Task: estimate the r²SCAN+U+rVV10 result for Li2PbMoCl8 in P-1.
Answer: E_form -1.4 eV/atom